Simulation summary

When Ti4C3N in Pm-3m is calculated with PBEsol (remark: without LO-TO splitting), the highest-frequency Γ mode without LO–TO splitting is 604 cm^-1. When orthorhombic Ti3Mo5N8 in No. 25 is calculated with PET-MAD-S 1.6 (machine-learned potential), the lowest q = 0 optical phonon frequency ν_opt (minus sign if imaginary) is 128.6 cm^-1. When IrSn4 in Ccce (+1.5% biaxial strain in the (001) plane, other dimensions held) is calculated with PBEsol, the average DOS within approximately ±0.2 eV of the Fermi level is 0.435 states/eV per atom and the average of the two in-plane principal stresses (tension taken as positive) is 2.488 GPa. We ran revPBE on orthorhombic Ca2ZrSnO6 in No. 25 and found that its conduction-band effective mass is 0.41 m_0.